When one impact of a neutral 25 eV Xe atom on Si(100)-(2×1), with one H on each dimer atom (incident along the normal, on a line that passes 1.92 Å from Si 1.2 Å below the top and 0.14 Å from Si 2.5 Å below the top, slab at 0 K, at the moment of the greatest force on the projectile) is calculated with r²SCAN (remark: not checked against measurements; one trajectory, not a mean), the potential energy (relative to the slab at rest and the projectile far away) is 8.20 eV. When one impact of a neutral 5 eV H atom on monolayer of WS2 (incident along the normal, on a line that passes 0.49 Å from S at the top and 1.42 Å from W 1.6 Å below the top, slab at 0 K, at the moment of the greatest force on the projectile) is calculated with RPBE on r2SCAN geometries (remark: not checked against measurements; one trajectory, not a mean), the potential energy (relative to the slab at rest and the projectile far away) is 3.75 eV.